First-principles data

crystal, case, theory, remark, quadrupole coupling C_Q of ⁶⁷Zn [MHz]
a-InGaZnO4 at a low density of 5.24 g/cm³, "Zn atom (bonded to 5 O; 3.76 Å from the defect) at an O vacancy (charge 0; the missing O was bonded to 2 In and 1 Zn; nearest metals In at 1.6 Å, In at 1.7 Å, Zn at 2.2 Å, Ga at 3.2 Å and Zn at 3.3 Å)", HSE06 on r2SCAN geometries, such values missed their lab check; a learned potential made the glass, -31.0